4H-SiC (space group P63mc), Cl on C's site next to vanadium (V, which isn't a vacancy) on Si's site, 4H polytype, charge -1, spin 3/2, on the hexagonal site of C and the hexagonal site of Si, about Cs symmetry, nucleus: Si with 4 C at 1.85 to 1.90 Å, 2.78 Å from the atom with the most spin, mean of 2 alike | hybrid DFT (HSE06) (remark: the isotropic part lacks core polarization) | smallest-magnitude principal value of the ²⁹Si hyperfine tensor -6.00 MHz | ²⁹Si hyperfine parameter A2 (principal values ordered by magnitude) -7.72 MHz | largest-magnitude principal component of A(²⁹Si) -8.72 MHz
Si, interstitial Cu, charge 0, spin 1/2, about Td symmetry, nucleus: Si with 4 Si at 2.36 Å, 7.09 Å from the atom with the most spin, mean of 4 alike | hybrid DFT (HSE06) (remark: probably depends on the cell's size; rough, as it's sensitive to the k-mesh; the isotropic part lacks core polarization) | smallest-magnitude principal value of the ²⁹Si hyperfine tensor -6.55 MHz | ²⁹Si hyperfine parameter A2 (principal values ordered by magnitude) -6.55 MHz | largest-magnitude principal component of A(²⁹Si) -6.75 MHz
β-Si3N4 (space group No. 176), Se on the N site, charge +2, spin 1/2, on the N site with 3 Si at a mean 1.73 Å, about C3h symmetry, nucleus: Si with 4 N at 1.72 to 1.74 Å, 4.4 Å from the atom with the most spin, mean of 6 alike | hybrid DFT (HSE06) (remark: the isotropic part lacks core polarization) | smallest-magnitude principal value of the ²⁹Si hyperfine tensor 0.23 MHz | ²⁹Si hyperfine parameter A2 (principal values ordered by magnitude) 0.58 MHz | largest-magnitude principal component of A(²⁹Si) 0.67 MHz